| formula | space group | system | functional | remark | result |
|---|---|---|---|---|---|
| Ga4BP4Sb | R3m | (11-20) surface, 5.7 Å film | DFT (PBEsol) | - | specific surface energy 0.51 J/m² |
| Na2MnSnSe4 | #81 | neutral Na antisite on the Mn site (NaMn), 32-atom host supercell | r²SCAN+rVV10 | - | cell spin magnetic moment 4 μB; max. atomic spin moment m_s 4.395 μB |
| Hf2TiSiC4 | #156 | Nb atom occupying a Ti lattice site (NbTi), site fraction 1/4 | HSE06 hybrid DFT | doubtful | cell spin magnetic moment 0.444 μB; max. atomic spin moment m_s 0.023 μB |
| ordered AlP0.6As0.4 | #5 | neutral P-site vacancy (VP) (site 2 of 2), 30-atom host supercell | HSE06 hybrid DFT | - | mean outward NN displacement Δr around the defect -0.200 Å; largest host-atom relaxation distance 0.300 Å |
| TaNbSn(100) | #107 | thickness t = 8.8 Å | HISS+SOC | doubtful: it includes the strain energy of another functional's geometry | specific surface energy 2.45 J/m² |
| MnSn(10-11) | #191 | thickness t = 4.2 Å | MACE-MPA-0 (machine-learned potential) | - | specific surface energy 1.20 J/m² |
| Fr3Bi | #225 | Ge atom occupying a Bi lattice site (GeBi), site fraction 1/8 | r2SCAN meta-GGA | - | lattice constant a 9.584 Å; average of the 8 shortest interatomic distances from the doping site 4.066 Å; relative change in mean atomic volume -0.347 % |
| Cu6MnWSe8 | #115 | neutral Se self-interstitial (Se_i), 32-atom cell, μ_i = μ_i(pure element) | DFT (PBEsol) | - | formation energy E_f 1.25 eV |